DFT results

PET-OMAD-S (machine-learned potential) gives SrCa2NSb (P4/mmm) a G_VRH of 47.84 GPa, an E_Hill of 111.5 GPa, a highest Γ-point phonon frequency of the simulation cell of 316.0 cm⁻¹, a ν (Hill average) of 0.165, an aggregate compressional wave velocity V_P of 5.306 km/s and an aggregate shear-wave velocity V_S of 3.361 km/s. GGA-PBEsol gives In2AlPSb2 (I-4m2) a G_VRH of 26.40 GPa, an E_Hill of 67.91 GPa, an elastic stiffness c11 of 94.03 GPa, an elastic stiffness c12 of 23.81 GPa and an elastic stiffness c13 of 40.77 GPa. GGA-PBEsol predicts that BeZnS2 (R3m) has a G_VRH of 45.02 GPa, an E_Hill of 115.0 GPa, an elastic stiffness c11 of 149.1 GPa, an elastic stiffness c12 of 54.01 GPa and an elastic stiffness c13 of 47.99 GPa. LDA gives BN (F-43m) a G_VRH of 402.1 GPa, an E_Hill of 905.2 GPa, an elastic stiffness c11 of 821.8 GPa, an elastic stiffness c12 of 193.3 GPa, an elastic stiffness c44 of 474.3 GPa and a ν (Hill average) of 0.126. When it is measured, the shear modulus is 405 GPa (cubic (c-BN)), the Young's modulus is 850 GPa (cubic, polycrystal, bulk, 100 nm indent depth, nanoindentation), the C11 is 820 GPa (cubic, 298 K), the C12 is 190 GPa (cubic (c-BN)), the C44 is 480 GPa (cubic) and the Poisson's ratio is 0.15 (cubic).